Computed values

Calculations on SrB₂O₄ (Cccm) with SevenNet-l3i5 (machine-learned potential) yield a heat of formation of -2.63 eV atom⁻¹.

Calculations on KInTe₂ (I4̄m2) with SCAN (remark: doubtful: it includes the strain energy of another functional's geometry) yield a heat of formation of -0.77 eV atom⁻¹.

With r2SCAN, we obtain for AgScI4 (I-4) (at 3 GPa) (remark: without LO-TO splitting) a highest Γ-point phonon frequency of 275 cm⁻¹.

Calculations on SnGe (Pmna) (under uniaxial strain of -1% in the [010] direction) with r2SCAN yield a frequency of the lowest Γ-point optical mode (negative values denote imaginary frequencies) of 37.78 cm⁻¹.

With PBEsol, we obtain for Be4ZrTi (Immm) (+0.5% biaxial strain in the (001) plane) a N(E) within ~0.2 eV of E_F of 0.553 states/eV per atom, a total energy per atom referenced to zero strain of 0.562 meV atom⁻¹ and a mean in-plane stress σ_∥ (positive = tensile) of 1.359 GPa.

With PBEsol, we obtain for HfTi₂N (Cmmm) a transverse wave speed c_T in a polycrystalline solid of 3.432 km s⁻¹ and an elastic Debye temperature θ_D of 465.5 K.

Calculations on ZrNiZnAl (P6̄m2) with SevenNet-0 (machine-learned potential) yield a frequency of the lowest Γ-point optical mode (negative values denote imaginary frequencies) of 90.05 cm⁻¹.

With AM05, we obtain for Co₅Ge (P2/m) a net spin moment of 1.09 μB/atom.

With r²SCAN+SOC, we obtain for RuNbCN (Amm2) (on the lattice of RuMoCN) (remark: doubtful: the average over energy may be far from the value at the Fermi level itself, and can even change the other way) a N(E) within ~0.2 eV of E_F of 0.464 states/eV per atom.

Calculations on Cu₂CdGeSe₃Te (Cm) (under uniaxial strain of +1% in the [010] direction) with MACE-MPA-0 (machine-learned potential) (remark: without LO-TO splitting) yield a highest Γ-point phonon frequency of 224 cm⁻¹.

Calculations on Hf4CF3 (Pm-3m) with SevenNet-l3i5 (machine-learned potential) yield a bulk modulus K of 171 GPa.

Calculations on Ta₂WVC₄ (Amm2) with PBEsol yield a frequency of the lowest Γ-point optical mode (negative values denote imaginary frequencies) of 120.7 cm⁻¹, a λ of 0.969 and an electron MFP at 300 K of 1.854 nm.